First-principles data

When monoclinic BiIn2Pd8 (C2/m) is calculated with DFT-r2SCAN, the color coordinate L* is 80, the a* (CIELAB colour) is 1, the CIELAB b* is 4 and the chroma in the CIE L*a*b* colour space is 4.
We ran r2SCAN+rVV10 on tetragonal ZnBaAs2 (I4/mmm) and found that its arsenic 4p occupation number per atom is 4.3 and its normalized first moment of the occupied As 4p projected density of states about E_F is -2.36 eV.